Within HSE06+D3, a sheet of Sc2Se3 in P-3m1 (3 layers) is found to have a CBM depth below vacuum of 4.74 eV.

Within GGA-PBEsol, the (110) surface of SrReO3 in C2/m (15.6 Å film) is found to have a calculated bandgap of 0.60 eV.

TmSeO$_{3}$Cl in Pnma, orthorhombic was studied in r²SCAN, where its mean atomic volume equals 18.0 Å^3/atom.

Within PBEsol+DMFT, a neutral helium interstitial defect in LaCu$_{2}$O$_{4}$ in I4$_{1}$/a, tetragonal (supercell of 28 atoms) is found to have a largest instantaneous d-shell moment m$_{inst}$ of 0.899 μ_B.

Within r²SCAN+rVV10, neutral antisite cadmium on the lead sublattice in PbCd$_{3}$S$_{4}$ in Pm, monoclinic (pure-element reservoirs, 32-atom supercell) is found to have a defect formation energy of -0.68 eV.

Within r²SCAN, a substitutional antimony impurity at the nickel site in Ni$_{2}$In$_{3}$ in P-3m1, trigonal (site fraction 1/12) (remark: doubtful) is found to have a substitution energy of 2.42 eV.

BeAg2SnS4 (100) in I-4, tetragonal (thickness t = 14.1 Å) was studied in HISS, where its CBM depth below vacuum equals 3.46 eV.

Neutral antisite gold on the palladium sublattice in PdAuO$_{2}$ in P6$_{3}$/mmc, hexagonal (supercell of 32 atoms) was studied in v2-sregTM, where its density of states within about 0.4 eV of the Fermi energy equals 0.548 states/eV per atom.

A neutral vacancy on the phosphorus sublattice (site 2 of 6) in In$_{6}$AlP$_{6}$As in R3m, rhombohedral (supercell of 42 atoms) was studied in GGA-PBEsol (remark: doubtful: it relaxed to a cell whose proportions differ from the given one's by over 8%), where its net spin magnetic moment per cell equals 0.315 μ_B and its maximum local spin moment equals 0.027 μ_B.

The (100) surface plane of MoPd$_{2}$ in Cmcm, orthorhombic (4.1 Å thick film) was studied in r²SCAN, where its ⟨d$_{NN}$⟩ equals 2.725 Å, its distance between the top and bottom atomic planes of the slab equals 2.863 Å and its shortest nearest-neighbor distance equals 2.725 Å.

The (010) surface of Li2TeS3 in P21/c (11.3 Å film) was studied in r²SCAN, where its work function Φ equals 5.73 eV.

Mg$_{4}$Zn$_{3}$O$_{7}$ in R3m, rhombohedral was studied in LDA, where its calculated widest band gap in the vicinity of the Fermi level equals 2.227 eV and its calculated energy gap between occupied and unoccupied states equals 2.227 eV.

A substitutional rhenium impurity at the hafnium site in cotunnite HfO$_{2}$ in Pnma, orthorhombic (site fraction 1/8) was studied in HSE06, where its lattice parameter a equals 5.638 Å, its b equals 3.307 Å, its unit-cell parameter c equals 6.435 Å, its average bond length at the dopant site (9 nearest neighbors) equals 2.343 Å and its relative change in mean atomic volume equals 1.015 %.

Within r²SCAN, a substitutional palladium impurity at the ruthenium site (site 2 of 3) in Ru$_{5}$NiAl$_{6}$ in P4/mmm, tetragonal (site fraction 1/20) is found to have a density of states within about 0.4 eV of the Fermi energy of 0.570 states/eV per atom.

Within LMBJ, a substitutional chlorine impurity at the tellurium site in Cd$_{2}$SeTe in P3m1, trigonal (site fraction 1/9) is found to have a calculated widest band gap in the vicinity of the Fermi level of 1.460 eV and a calculated energy gap between occupied and unoccupied states of 0.000 eV.

A neutral oxygen interstitial defect in LaCu$_{4}$P$_{3}$ in P4/mmm, tetragonal (supercell of 32 atoms) was studied in r²SCAN, where its density of states within about 0.4 eV of the Fermi energy equals 0.342 states/eV per atom.